Computed values

Within PBEsol on HSE06 geometries, C at a substitutional site neighboring an interstitial F atom in c-Si (charge 0, spin 1/2, about Cs symmetry, nucleus: Si with 4 Si at 2.33 to 2.36 Å, 3.47 Å from the atom with the most spin, mean of 2 alike) (remark: this charge is never the stable one; probably depends on the cell's size; the isotropic part lacks core polarization) is found to have an isotropic hyperfine constant a(²⁹Si) of -14.6 MHz and a b(²⁹Si) (A∥ = a + 2b) of -0.24 MHz.